Relaxed structures from a DFT study of Ge on In's site at the In core of the perfect 60° dislocation in InP (F-43m)

They can include metastable forms and reference structures, such as a clean host or a free molecule. Learned potentials proposed many of the starting structures, and made any amorphous part.

The defect in the dipole's cell (GeIn287P288, charge -1), relaxed in r2SCAN:
576
Lattice="19.6787 -20.5315 -0.9592 23.5939 20.5315 0.4259 0 0 16.707" pbc="T T T"
P 23.935 -3.847 -0.062
In 19.052 -2.981 -0.066
In 26.349 -2.98 -0.054
P 16.71 -3.893 0.042
P 21.712 -7.259 0.126
P 29.094 -7.179 0.138
In 24.119 -6.405 0.092
P 31.585 -3.545 0.08
P 21.509 -17.529 0.215
In 23.968 -16.657 0.207
P 24.136 -14.09 0.227
In 26.583 -13.253 0.231
P 26.644 -10.667 0.193
In 21.775 -9.818 0.203
In 29.079 -9.79 0.216
In 16.9 -6.434 0.211
In 31.519 -6.192 0.191
P 11.425 -0.636 0.24
In 16.784 -16.693 0.279
P 16.942 -14.137 0.345
In 19.337 -13.246 0.269
P 19.375 -10.69 0.265
In 14.602 -9.881 0.405
P 14.543 -7.346 0.413
In 34.219 -2.837 0.402
P 12.217 -10.763 0.544
In 12.067 -3.089 0.456
In 9.829 -6.621 0.648
P 42.177 -0.474 0.576
In 37.455 0.385 0.627
P 7.415 -7.337 0.774
P 9.807 -4.133 0.805
P 34.983 -0.372 0.771
P 37.987 2.92 0.787
In 5.36 -2.935 0.936
In 35.847 7.247 0.902
In 31.543 0.709 1.014
Ge 33.38 4.059 1.012
P 33.428 6.399 1.024
P 6.043 -0.449 1.144
In 1.34 0.466 1.104
P 31.191 3.308 1.148
In 31.012 10.679 1.118
In 8.574 0.383 1.166
P 9.21 2.899 1.196
In 28.635 7.382 1.203
P 28.607 9.902 1.224
In 11.795 3.61 1.279
P 11.772 6.257 1.256
P 26.3 6.423 1.314
In 14.187 7.215 1.32
P 14.207 9.83 1.256
P 21.485 9.812 1.345
In 16.645 10.675 1.324
In 23.882 10.693 1.314
P 16.728 13.256 1.323
P 23.951 13.251 1.35
In 26.343 14.156 1.306
P 16.858 2.954 1.444
In 26.461 3.874 1.372
P 19.114 6.389 1.383
In 21.52 7.249 1.374
In 19.175 14.09 1.365
P 19.412 16.649 1.428
P 26.546 16.705 1.399
In 21.866 17.542 1.438
P 14.924 -0.56 1.47
P 24.113 2.962 1.477
In 19.268 3.822 1.474
In 17.266 0.402 1.631
P 22.151 -0.465 1.718
P 29.329 -0.342 1.713
In 24.517 0.424 1.707
P 20.283 -3.853 2.043
In 22.667 -2.989 2
P 27.693 -3.778 2.066
In 15.504 -3.009 2.112
In 30.124 -2.8 2.085
P 25.381 -7.236 2.191
In 20.487 -6.404 2.207
In 27.805 -6.354 2.208
In 20.343 -16.66 2.31
In 22.938 -13.231 2.316
P 22.992 -10.665 2.292
P 30.278 -10.717 2.317
In 25.415 -9.809 2.274
P 18.107 -7.283 2.299
P 32.733 -7.151 2.298
P 17.925 -17.57 2.356
P 20.52 -14.102 2.35
In 15.791 -13.253 2.443
In 18.181 -9.831 2.356
In 35.205 -6.377 2.447
P 15.798 -10.713 2.48
In 13.364 -6.49 2.514
P 13.226 -3.969 2.522
P 35.406 -3.808 2.486
In 11.049 -9.922 2.649
In 37.92 -2.999 2.562
P 11.017 -7.414 2.716
P 38.638 -0.507 2.672
In 41.058 0.423 2.667
In 36.863 3.885 2.845
In 6.288 -6.446 2.882
In 8.778 -3.178 2.922
In 33.677 0.62 2.914
P 34.42 3.162 2.894
P 6.377 -3.911 3.006
P 36.998 6.415 2.978
In 32.234 7.332 3.128
P 2.456 -0.425 3.196
In 4.923 0.462 3.231
P 32.226 9.851 3.17
P 9.528 -0.736 3.286
P 5.474 2.995 3.255
In 7.986 3.799 3.28
In 29.95 4.085 3.251
P 8.103 6.385 3.283
P 29.832 6.592 3.277
In 10.568 7.194 3.331
In 27.439 10.735 3.331
In 13.004 10.76 3.328
In 13.56 0.257 3.433
P 13.138 2.84 3.39
P 15.45 6.371 3.425
In 25.112 7.281 3.408
P 17.861 9.812 3.42
P 25.065 9.833 3.398
In 20.282 10.667 3.435
P 27.48 13.272 3.384
In 22.78 14.114 3.448
P 27.676 3.022 3.45
In 15.555 3.783 3.501
P 22.733 6.395 3.467
In 17.874 7.235 3.463
P 20.364 13.232 3.454
P 23.013 16.67 3.522
In 25.432 17.594 3.499
P 20.521 2.968 3.583
In 22.905 3.838 3.554
In 28.079 0.495 3.743
P 18.545 -0.457 3.764
P 25.746 -0.455 3.825
In 20.92 0.424 3.777
P 23.941 -3.841 4.113
In 19.057 -2.974 4.111
In 26.354 -2.966 4.115
P 16.716 -3.882 4.219
P 31.601 -3.532 4.233
P 21.714 -7.255 4.301
P 29.1 -7.173 4.31
In 24.121 -6.4 4.266
P 21.505 -17.53 4.395
In 16.754 -16.687 4.437
In 23.965 -16.657 4.386
P 24.135 -14.089 4.404
In 26.583 -13.251 4.407
In 19.335 -13.245 4.443
P 19.375 -10.688 4.44
P 26.646 -10.664 4.369
In 21.775 -9.815 4.378
In 29.081 -9.786 4.39
In 16.911 -6.42 4.388
In 31.527 -6.182 4.356
P 11.425 -0.638 4.416
P 16.94 -14.134 4.519
In 14.626 -9.85 4.582
P 14.555 -7.321 4.59
In 12.067 -3.091 4.631
In 34.244 -2.831 4.557
P 12.249 -10.713 4.721
In 37.526 0.414 4.748
In 9.83 -6.624 4.824
P 42.154 -0.465 4.768
P 35.097 -0.372 4.794
P 7.418 -7.35 4.945
P 37.942 2.955 4.927
P 9.808 -4.135 4.98
In 5.361 -2.935 5.114
In 33.415 4.095 5.107
In 35.861 7.303 5.08
P 33.443 6.593 5.201
P 6.048 -0.45 5.323
In 8.578 0.384 5.343
In 1.326 0.466 5.289
P 31.073 3.229 5.305
In 31.024 10.661 5.285
In 31.593 0.736 5.374
P 9.211 2.9 5.374
P 11.773 6.259 5.432
In 28.653 7.364 5.397
P 14.207 9.832 5.431
P 28.617 9.887 5.406
In 11.796 3.611 5.456
In 26.474 3.88 5.532
P 26.307 6.427 5.494
In 14.188 7.217 5.497
P 21.485 9.812 5.524
In 16.644 10.681 5.502
In 23.883 10.693 5.495
P 16.726 13.263 5.502
P 23.952 13.25 5.529
In 19.173 14.095 5.546
In 26.344 14.157 5.485
P 14.925 -0.557 5.646
P 16.859 2.956 5.621
P 19.114 6.39 5.562
In 21.52 7.25 5.553
P 19.407 16.656 5.613
P 26.547 16.706 5.577
In 21.861 17.549 5.618
P 24.125 2.965 5.65
In 19.268 3.824 5.652
P 29.38 -0.386 5.82
In 17.266 0.404 5.809
P 22.168 -0.458 5.901
In 24.539 0.427 5.89
P 20.289 -3.847 6.219
P 27.693 -3.788 6.236
In 22.673 -2.984 6.176
In 30.134 -2.848 6.246
In 15.505 -3.006 6.289
In 25.414 -9.811 6.449
P 25.38 -7.237 6.366
In 20.492 -6.399 6.384
In 27.804 -6.362 6.379
P 17.897 -17.565 6.522
In 20.323 -16.661 6.482
P 20.515 -14.102 6.526
In 22.934 -13.232 6.492
P 22.99 -10.665 6.467
P 30.278 -10.716 6.492
In 18.188 -9.826 6.535
P 18.113 -7.278 6.476
P 32.731 -7.146 6.47
In 15.794 -13.246 6.62
In 35.201 -6.363 6.622
P 15.807 -10.705 6.657
In 13.365 -6.484 6.692
P 13.226 -3.963 6.7
P 35.393 -3.785 6.67
In 37.909 -2.98 6.74
In 11.05 -9.916 6.827
P 11.019 -7.408 6.895
P 38.578 -0.477 6.869
In 41.021 0.429 6.861
In 33.929 0.618 6.888
In 6.292 -6.452 7.053
In 8.78 -3.179 7.098
In 36.895 3.892 7.053
P 37.005 6.426 7.148
P 6.38 -3.915 7.18
P 34.511 3.115 7.16
In 32.245 7.366 7.314
P 2.459 -0.426 7.372
In 4.925 0.46 7.407
P 5.471 2.994 7.434
In 29.931 4.014 7.417
P 32.22 9.88 7.369
P 9.529 -0.736 7.463
In 7.984 3.798 7.458
P 8.102 6.385 7.46
P 29.863 6.538 7.457
In 10.568 7.195 7.507
In 27.444 10.733 7.505
In 13.005 10.762 7.502
In 13.56 0.258 7.609
P 13.139 2.842 7.567
P 27.645 3.014 7.64
P 15.45 6.373 7.602
P 22.734 6.395 7.645
In 17.874 7.237 7.64
In 25.114 7.277 7.587
P 17.861 9.813 7.597
P 25.069 9.83 7.576
In 20.282 10.667 7.613
P 20.365 13.232 7.632
P 27.483 13.27 7.56
In 22.781 14.114 7.625
In 15.557 3.785 7.678
In 22.909 3.84 7.725
P 23.013 16.671 7.698
In 25.432 17.594 7.677
P 20.524 2.969 7.758
P 18.545 -0.456 7.94
In 28.166 0.512 7.879
P 25.819 -0.449 7.993
In 20.92 0.424 7.952
P 23.947 -3.837 8.289
In 19.058 -2.973 8.287
In 26.362 -2.972 8.288
In 24.126 -6.398 8.442
P 16.716 -3.882 8.396
P 31.579 -3.556 8.42
P 26.642 -10.667 8.545
P 21.718 -7.252 8.478
P 29.094 -7.182 8.486
In 31.521 -6.204 8.535
P 21.49 -17.526 8.569
In 16.771 -16.688 8.63
In 23.955 -16.658 8.561
P 24.132 -14.09 8.58
In 26.58 -13.254 8.583
In 19.336 -13.243 8.62
P 19.379 -10.686 8.618
In 21.779 -9.813 8.555
In 29.079 -9.793 8.567
In 16.911 -6.42 8.564
P 11.425 -0.634 8.594
P 16.942 -14.132 8.698
In 14.624 -9.853 8.756
P 14.555 -7.323 8.766
In 12.067 -3.087 8.81
In 34.2 -2.861 8.752
P 12.246 -10.722 8.897
P 42.159 -0.466 8.935
In 37.428 0.431 8.944
In 9.83 -6.62 9.002
P 34.941 -0.369 9.003
P 7.415 -7.336 9.129
P 37.964 2.954 9.136
P 9.809 -4.132 9.159
In 35.854 7.292 9.25
In 5.364 -2.942 9.29
In 33.448 4.034 9.306
P 33.443 6.548 9.372
P 6.046 -0.454 9.5
In 8.576 0.382 9.521
In 1.328 0.468 9.461
P 9.211 2.898 9.55
P 31.089 3.186 9.502
In 28.66 7.35 9.549
In 31.016 10.68 9.474
In 11.795 3.611 9.632
P 11.772 6.258 9.608
P 14.206 9.834 9.607
P 28.618 9.877 9.578
In 26.459 3.868 9.731
P 19.115 6.39 9.738
P 26.312 6.417 9.67
In 14.187 7.218 9.673
In 21.52 7.249 9.73
P 21.487 9.811 9.7
In 16.643 10.684 9.676
In 23.885 10.691 9.67
P 23.954 13.249 9.705
P 16.724 13.268 9.674
In 19.171 14.1 9.719
In 26.346 14.157 9.66
P 14.924 -0.557 9.822
P 16.862 2.957 9.798
P 24.113 2.957 9.829
In 19.274 3.824 9.829
P 19.404 16.661 9.783
P 26.548 16.705 9.753
In 21.86 17.548 9.792
P 29.332 -0.421 10.048
In 17.265 0.405 9.984
In 24.554 0.422 10.041
P 22.179 -0.459 10.067
P 20.289 -3.848 10.395
P 27.688 -3.798 10.417
In 22.673 -2.986 10.352
In 31.438 0.838 10.395
P 25.377 -7.241 10.544
In 15.506 -3.006 10.465
In 30.135 -2.887 10.455
P 22.989 -10.667 10.646
In 25.412 -9.815 10.626
In 20.492 -6.399 10.56
In 27.802 -6.373 10.559
P 17.895 -17.564 10.72
In 20.322 -16.662 10.668
P 20.514 -14.103 10.704
In 22.933 -13.233 10.669
P 30.277 -10.718 10.669
In 18.189 -9.824 10.711
P 18.113 -7.277 10.652
P 32.73 -7.152 10.651
In 15.798 -13.241 10.797
P 15.808 -10.702 10.833
In 35.201 -6.372 10.801
P 35.393 -3.794 10.847
In 13.365 -6.485 10.868
P 13.227 -3.965 10.876
In 37.91 -2.986 10.917
In 11.05 -9.917 11
P 38.576 -0.48 11.014
In 41.021 0.431 11.018
P 11.019 -7.409 11.072
In 6.292 -6.455 11.242
In 34.059 0.664 11.21
In 8.779 -3.18 11.277
In 36.917 3.906 11.252
P 37.008 6.437 11.326
P 6.38 -3.918 11.362
P 34.525 3.161 11.426
P 2.453 -0.425 11.547
In 32.253 7.359 11.47
P 32.222 9.874 11.545
P 9.529 -0.738 11.64
In 4.921 0.461 11.582
P 5.47 2.994 11.604
In 7.983 3.797 11.632
In 29.926 4.049 11.597
P 8.101 6.383 11.636
P 29.86 6.56 11.631
P 13.138 2.84 11.743
In 10.567 7.193 11.684
In 27.444 10.732 11.674
In 13.004 10.757 11.681
P 27.482 13.268 11.735
In 13.559 0.257 11.786
P 27.652 3 11.825
P 15.449 6.373 11.778
P 22.736 6.391 11.82
In 17.873 7.238 11.815
In 25.117 7.272 11.762
P 17.859 9.815 11.771
P 25.07 9.825 11.752
In 20.28 10.668 11.787
P 20.363 13.234 11.805
In 22.779 14.115 11.798
P 20.528 2.968 11.937
In 15.556 3.784 11.853
In 22.915 3.835 11.912
P 23.012 16.672 11.873
In 25.432 17.594 11.85
P 18.547 -0.457 12.111
In 20.923 0.422 12.118
In 28.091 0.48 12.111
P 25.762 -0.473 12.176
P 23.938 -3.847 12.467
In 19.058 -2.975 12.463
In 26.354 -2.988 12.473
In 24.12 -6.406 12.621
P 16.716 -3.883 12.572
P 31.587 -3.559 12.613
P 21.502 -17.532 12.743
In 23.963 -16.659 12.735
P 26.642 -10.669 12.722
In 21.775 -9.818 12.733
In 29.079 -9.795 12.746
P 21.713 -7.257 12.656
P 29.093 -7.184 12.667
In 16.91 -6.421 12.74
In 31.522 -6.209 12.719
In 16.754 -16.688 12.828
P 24.133 -14.091 12.756
In 26.581 -13.255 12.76
In 19.336 -13.246 12.799
P 19.374 -10.689 12.797
P 11.425 -0.638 12.771
P 16.94 -14.134 12.876
In 14.623 -9.854 12.932
P 14.554 -7.325 12.943
In 34.221 -2.875 12.94
In 12.067 -3.091 12.987
P 12.245 -10.721 13.072
P 42.141 -0.462 13.108
In 37.524 0.415 13.135
In 9.829 -6.625 13.179
P 35.08 -0.412 13.237
P 7.419 -7.356 13.312
P 9.808 -4.136 13.337
P 37.937 2.956 13.353
In 35.854 7.294 13.426
In 5.361 -2.935 13.466
In 33.386 4.06 13.544
In 1.317 0.465 13.636
P 33.437 6.566 13.551
P 6.048 -0.45 13.673
In 8.578 0.384 13.696
P 9.211 2.9 13.725
P 31.045 3.184 13.694
In 28.646 7.368 13.718
In 31.026 10.654 13.662
In 11.795 3.611 13.809
P 11.772 6.258 13.786
P 26.311 6.411 13.847
P 14.206 9.833 13.786
P 28.615 9.89 13.753
In 23.882 10.692 13.842
In 26.343 14.157 13.833
In 26.494 3.861 13.932
P 19.113 6.388 13.912
In 14.187 7.216 13.85
In 21.519 7.248 13.903
P 21.485 9.81 13.873
In 16.643 10.681 13.854
P 23.952 13.249 13.878
P 16.723 13.265 13.854
In 19.171 14.097 13.895
P 26.547 16.705 13.927
P 14.924 -0.56 13.999
P 16.858 2.954 13.973
P 24.134 2.964 14.015
In 19.267 3.821 14.003
P 19.405 16.658 13.959
In 21.861 17.549 13.968
P 22.156 -0.465 14.243
P 29.304 -0.422 14.245
In 17.266 0.401 14.158
In 24.522 0.425 14.226
In 31.489 0.758 14.398
In 22.669 -2.989 14.53
P 20.285 -3.852 14.572
P 27.681 -3.802 14.599
In 15.504 -3.01 14.643
In 30.125 -2.877 14.636
P 25.374 -7.244 14.722
In 20.488 -6.403 14.739
In 27.798 -6.374 14.739
In 20.34 -16.662 14.839
In 22.936 -13.234 14.846
P 22.989 -10.668 14.822
P 30.277 -10.718 14.848
In 25.412 -9.816 14.804
P 18.108 -7.282 14.83
P 32.729 -7.152 14.834
P 17.921 -17.573 14.888
P 20.517 -14.104 14.881
In 18.183 -9.829 14.89
In 15.799 -13.248 14.975
P 15.8 -10.709 15.011
In 13.363 -6.49 15.046
In 35.201 -6.378 14.984
P 35.397 -3.804 15.037
P 13.225 -3.969 15.054
In 37.914 -2.993 15.094
In 11.05 -9.923 15.176
P 38.591 -0.493 15.234
In 41.03 0.424 15.215
P 11.017 -7.415 15.25
In 6.288 -6.447 15.41
In 34.044 0.649 15.379
P 6.378 -3.911 15.535
In 8.779 -3.178 15.452
In 36.869 3.905 15.475
P 37.002 6.43 15.501
P 2.458 -0.427 15.716
P 34.42 3.214 15.734
In 32.244 7.324 15.659
P 32.231 9.842 15.742
P 9.529 -0.735 15.817
In 4.924 0.462 15.755
P 5.473 2.995 15.782
In 7.986 3.798 15.809
In 29.956 4.097 15.787
P 8.102 6.384 15.813
P 29.836 6.598 15.807
In 27.436 10.737 15.85
P 13.138 2.84 15.92
In 10.568 7.193 15.862
In 25.111 7.278 15.933
P 17.86 9.811 15.947
P 25.064 9.83 15.925
In 13.004 10.758 15.86
P 27.479 13.273 15.91
In 13.561 0.256 15.962
P 27.698 3 16.029
In 15.555 3.783 16.03
P 15.45 6.371 15.955
P 22.732 6.392 15.995
In 17.874 7.235 15.992
In 20.282 10.665 15.963
P 20.365 13.23 15.979
In 22.78 14.113 15.974
P 23.014 16.67 16.047
In 25.433 17.592 16.027
P 20.519 2.965 16.111
In 22.903 3.835 16.083
P 18.539 -0.464 16.291
P 25.728 -0.472 16.35
In 20.913 0.419 16.3
In 28.062 0.456 16.31
